Within r²SCAN, the yttrium–silicon complex (Y$_{Hf}$–Si$_{Hf}$) in monoclinic HfO$_2$ (space group No. 14) (charge -1, C1 symmetry, local vibrational mode: the 3rd highest of 3, mainly a stretch of O-Si) (remark: its lab check passed, but had no case like this; the structure may be metastable in r2SCAN; may lie within the host's longitudinal optical band) is found to have a ²⁸Si→³⁰Si isotope shift of the harmonic frequency for the defect's Si atom of -5.5 1/cm.

Within r²SCAN, the fluorine–indium complex (F$_{i}$–In$_{Si}$) in c-Si (charge 0, C1 but nearly Cs symmetry, local vibrational mode: the only one, mainly a stretch of Si-F) is found to have a ²⁸Si→³⁰Si isotope shift of the harmonic frequency for one Si atom 1.65 Å from the defect's F of -8.2 1/cm.

Al on Hf's site next to interstitial H in HfZrO4 (space group Pc) (polar orthorhombic phase, Hf and Zr in alternate (001) planes, charge -2, C1 symmetry, local vibrational mode: the highest of 3) was studied in r²SCAN, where its Δω$_{harm}$ (H→D at the defect) equals -440.5 1/cm and its harmonic frequency ratio r = ω(H)/ω(D) for deuterium substitution of the defect's hydrogen equals 1.397.

The carbon–carbon complex (C$_{i}$–C$_{i}$) in 4H-SiC (4H polytype, charge 0, Cs symmetry, local vibrational mode: the 7th highest of 7, mostly of atoms other than the defect's C and C, in a phonon gap) was studied in r²SCAN (remark: its lab check passed, but had no case like this), where its ¹²C→¹³C isotope shift of the harmonic frequency with both defect C atoms substituted equals -2.0 1/cm and its harmonic isotopic shift Δν relative to ¹²C on ¹³C labeling of a single site 1.44 Å from the C of the defect equals -9.3 1/cm.

Within r²SCAN, the oxygen–silicon complex (O$_{i}$–Si$_{Zr}$) in monoclinic ZrO$_2$ (charge 0, at a 3-fold site of O, C1 symmetry, local vibrational mode: the highest of 2, mainly a stretch of O-O) (remark: its lab check passed, but had no case like this; the structure may be metastable in r2SCAN) is found to have a harmonic ¹⁶O → ¹⁸O isotope shift for the defect O atom of -27.1 1/cm and a harmonic ¹⁶O → ¹⁸O isotope shift for an O atom 1.45 Å from the defect O atom of -19.8 1/cm.

Within r²SCAN, the hydrogen–hafnium complex (H$_{i}$–Hf$_{Ga}$) in β-Ga$_2$O$_3$ (space group No. 12) (charge 0, at a 6-fold site of Ga, Cs symmetry, local vibrational mode: the 2nd highest of 3) is found to have a Δω$_{harm}$ (H→D at the defect) of -336.1 1/cm, a harmonic frequency ratio r = ω(H)/ω(D) for deuterium substitution of the defect's hydrogen of 1.350 and a ¹⁶O → ¹⁸O isotope shift of the harmonic frequency for an O atom 2.26 Å from the defect H atom of -3.3 1/cm.

Within r²SCAN, the hydrogen–vacancy complex (H$_{i}$–V$_{O}$) in α-quartz SiO$_2$ (charge -1, C1 symmetry, local vibrational mode: the 2nd highest of 2, in a phonon gap) (remark: its lab check passed, but had no case like this) is found to have a change in harmonic vibrational frequency on ¹⁸O labelling of a neighbouring ¹⁶O atom of -19.7 1/cm.

The phosphorus–boron complex (P$_{Si}$–B$_{Si}$) in β-Si$_3$N$_4$ (charge 0, C1 symmetry, local vibrational mode: the 4th highest of 6, mostly of atoms other than the defect's P and B, in a phonon gap) was studied in r²SCAN (remark: its lab check passed, but had no case like this), where its Δω$_{harm}$ (¹¹B→¹⁰B at defect B) equals 2.6 1/cm and its ν$_{harm}$(¹⁵N) − ν$_{harm}$(¹⁴N) for substitution of one N at a distance of 1.61 Å from the defect B equals -12.5 1/cm.

Within r²SCAN, the vacancy–boron complex (V$_{Si}$–B$_{Si}$) in zinc-blende SiGe (an ordered alloy, charge -1, Cs symmetry, local vibrational mode: the 2nd highest of 3) (remark: a nearby empty level may soften the modes too much; another spin is lower in r2SCAN) is found to have a Δω$_{harm}$ (¹¹B→¹⁰B at defect B) of 24.8 1/cm.

Within r²SCAN, the silicon–nitrogen complex (Si$_{In}$–N$_{O}$) in c-In$_2$O$_3$ (charge +3, C1 symmetry, local vibrational mode: the 2nd highest of 6, shared by the defect's N and Si) (remark: its lab check passed, but had no case like this) is found to have a ν$_{harm}$(¹⁵N) − ν$_{harm}$(¹⁴N) for isotopic substitution of the defect N of -12.1 1/cm and a ²⁸Si→³⁰Si isotope shift of the harmonic frequency for the defect's Si atom of -10.8 1/cm.

Within r²SCAN, Ag on Zn's site next to interstitial H in wurtzite ZnO (space group P63mc) (charge 0, Cs symmetry, local vibrational mode: the 2nd highest of 4, a bend or wag of H across its bond to O) is found to have a ¹⁶O → ¹⁸O isotope shift of the harmonic frequency for an O atom 0.98 Å from the defect H atom of -2.4 1/cm.

A substitutional carbon impurity at the oxygen site in alpha-Al$_2$O$_3$ (charge -2, C1 symmetry, local vibrational mode: the highest of 2) was studied in r²SCAN (remark: its lab check passed, but had no case like this), where its ¹²C→¹³C isotope shift of the harmonic frequency for the defect's C atom equals -32.1 1/cm.

Within r²SCAN, the silicon–aluminum complex (Si$_{Ga}$–Al$_{Ga}$) in InGaZnO$_4$ (space group No. 10) (Ga and Zn ordered in rows, charge +1, C1 but nearly Cs symmetry, local vibrational mode: the 3rd highest of 6) (remark: its lab check passed, but had no case like this) is found to have a ²⁸Si→³⁰Si isotope shift of the harmonic frequency for the defect's Si atom of -3.9 1/cm.

Within r²SCAN, an interstitial oxygen atom in wurtzite GaN (space group No. 186) (charge 0, Cs symmetry, local vibrational mode: the 2nd highest of 3, in a phonon gap) (remark: its lab check passed, but had no case like this) is found to have a harmonic ¹⁶O → ¹⁸O isotope shift for the defect O atom of -2.5 1/cm and a ν$_{harm}$(¹⁵N) − ν$_{harm}$(¹⁴N) for substitution of one N at a distance of 1.46 Å from the defect O of -8.7 1/cm.

Within r²SCAN, the nitrogen–magnesium complex (N$_{O}$–Mg$_{Al}$) in rhombohedral LaAlO$_3$ (space group No. 167) (charge +3, C1 symmetry, local vibrational mode: the highest of 2 found about its light atoms, mainly a stretch of O-N) (remark: its lab check passed, but had no case like this; the defect has a further local mode, which wasn't calculated) is found to have a ν$_{harm}$(¹⁵N) − ν$_{harm}$(¹⁴N) for isotopic substitution of the defect N of -20.8 1/cm and a ¹⁶O → ¹⁸O isotope shift of the harmonic frequency for an O atom 1.34 Å from the defect N atom of -21.3 1/cm.

Si on C's site next to interstitial C in C (space group Fd-3m) (charge -2, Cs symmetry, local vibrational mode: the 2nd highest of 2) was studied in r²SCAN, where its ¹²C→¹³C isotope shift of the harmonic frequency for the defect's C atom equals -38.0 1/cm.